{"compound": "tetragonal RuRhAl2(110) surface", "space_group": "P4/mmm, #123", "system": "8.4 Å thick film", "method": "DFT (LDA)", "electronic DOS in a window of about ±0.2 eV centered on the Fermi energy [states/eV per atom]": 0.652}
{"compound": "orthorhombic TiGeSi(110) surface", "space_group": "Fdd2, #43", "system": "4.2 Å thick film", "method": "DFT-PBEsol", "electronic DOS in a window of about ±0.2 eV centered on the Fermi energy [states/eV per atom]": 0.745}
{"compound": "hexagonal HfZr(11-20) surface", "space_group": "P-6m2, #187", "system": "6.3 Å thick film", "method": "DFT-PBE", "remark": "doubtful", "electronic DOS in a window of about ±0.2 eV centered on the Fermi energy [states/eV per atom]": 1.050}
{"compound": "orthorhombic PtPdGe2", "space_group": "Pmn21, #31", "method": "DFT-PBE", "electronic DOS in a window of about ±0.2 eV centered on the Fermi energy [states/eV per atom]": 0.255}
{"compound": "HfTiNbN3", "space_group": "Imm2", "method": "DFT-PBEsol", "electronic DOS in a window of about ±0.2 eV centered on the Fermi energy [states/eV per atom]": 0.364}
{"compound": "Ni2ZnGa", "system": "film, in (110) orientation,, ~8 Å thick, outermost Ga replaced by Si", "method": "DFT-PBE", "electronic DOS in a window of about ±0.2 eV centered on the Fermi energy [states/eV per atom]": 0.615}
{"compound": "tetragonal Fe2CoNi(110) surface", "space_group": "P4/mmm, #123", "system": "4.1 Å thick film", "method": "AM05", "electronic DOS in a window of about ±0.2 eV centered on the Fermi energy [states/eV per atom]": 0.836, "spin polarisation of the electronic states near the Fermi level [%]": -61.45, "maximum local spin moment [μ_B]": 2.928}
{"compound": "orthorhombic Th2CoN3(100) surface", "space_group": "Immm, #71", "system": "3.5 Å thick film", "method": "DFT-PBEsol", "electronic DOS in a window of about ±0.2 eV centered on the Fermi energy [states/eV per atom]": 0.568, "spin polarisation of the electronic states near the Fermi level [%]": -44.49, "maximum local spin moment [μ_B]": 0.516}
{"compound": "C54 titanium disilicide", "space_group": "Fddd, #70", "method": "DFT (r2SCAN)", "electronic DOS in a window of about ±0.2 eV centered on the Fermi energy [states/eV per atom]": 0.338}
{"compound": "tetragonal Zn2C(001) surface", "space_group": "P42/mnm, #136", "system": "8.2 Å thick film", "method": "r2SCAN+D4", "electronic DOS in a window of about ±0.2 eV centered on the Fermi energy [states/eV per atom]": 0.205}
{"compound": "AuCu3-type LuGa3(111) surface", "system": "7.2 Å thick film", "method": "DFT (r2SCAN)", "remark": "doubtful", "electronic DOS in a window of about ±0.2 eV centered on the Fermi energy [states/eV per atom]": 0.557}
{"compound": "orthorhombic MnFe2Ni(110) surface", "space_group": "Pmmm, #47", "system": "4.1 Å thick film", "method": "DFT-PBEsol", "electronic DOS in a window of about ±0.2 eV centered on the Fermi energy [states/eV per atom]": 1.133, "spin polarisation of the electronic states near the Fermi level [%]": -68.61, "maximum local spin moment [μ_B]": 3.714}
{"compound": "Zr2Ga", "space_group": "I4/mcm", "system": "(101) surface, 10.5 Å film", "method": "DFT-PBEsol", "electronic DOS in a window of about ±0.2 eV centered on the Fermi energy [states/eV per atom]": 1.023}
{"compound": "hexagonal MgBC(11-20) surface", "space_group": "P-6m2, #187", "system": "10.0 Å thick film", "method": "PW91", "electronic DOS in a window of about ±0.2 eV centered on the Fermi energy [states/eV per atom]": 0.194}
{"compound": "tetragonal PdPb2(101) surface", "space_group": "I4/mcm, #140", "system": "6.7 Å thick film", "method": "DFT (LDA)", "electronic DOS in a window of about ±0.2 eV centered on the Fermi energy [states/eV per atom]": 0.732}
{"compound": "trigonal HfMoCN(11-20) surface", "space_group": "P3m1, #156", "system": "4.5 Å thick film", "method": "DFT (LDA)", "electronic DOS in a window of about ±0.2 eV centered on the Fermi energy [states/eV per atom]": 0.768}
{"compound": "fluorite-type cobalt disilicide(111) surface", "system": "12.3 Å thick film", "method": "DFT (r2SCAN)", "electronic DOS in a window of about ±0.2 eV centered on the Fermi energy [states/eV per atom]": 0.498}
{"compound": "CrFe2", "system": "(10-10) film, about 10 Å thick ({211} on the underlying cubic axes), with Ru for the outermost Fe", "method": "WC", "remark": "doubtful", "electronic DOS in a window of about ±0.2 eV centered on the Fermi energy [states/eV per atom]": 1.073, "spin polarisation of the electronic states near the Fermi level [%]": -6.55, "maximum local spin moment [μ_B]": 1.986}
{"compound": "FeB-type titanium monosilicide", "space_group": "Pnma, #62", "method": "DFT-PBEsol", "electronic DOS in a window of about ±0.2 eV centered on the Fermi energy [states/eV per atom]": 0.296}
{"compound": "monoclinic Ti2SiGe(010) surface", "space_group": "C2/m, #12", "system": "7.3 Å thick film", "method": "DFT-PBE", "electronic DOS in a window of about ±0.2 eV centered on the Fermi energy [states/eV per atom]": 0.876}
{"compound": "NiSi", "system": "(001) film, about 11 Å thick, with Ge for the outermost Si", "method": "DFT-PBEsol", "electronic DOS in a window of about ±0.2 eV centered on the Fermi energy [states/eV per atom]": 0.393}
{"compound": "nisbite (nickel diantimonide)", "system": "(010)-oriented surface, 9.4 Å thick film", "method": "DFT (LDA)", "electronic DOS in a window of about ±0.2 eV centered on the Fermi energy [states/eV per atom]": 0.513}
{"compound": "Nb2AlC MAX phase", "space_group": "P63/mmc, #194", "method": "DFT-PBEsol", "electronic DOS in a window of about ±0.2 eV centered on the Fermi energy [states/eV per atom]": 0.402}
{"compound": "cubic W3Ni(111) surface", "space_group": "Pm-3m, #221", "system": "8.9 Å thick film", "method": "optB88-vdW", "electronic DOS in a window of about ±0.2 eV centered on the Fermi energy [states/eV per atom]": 1.094}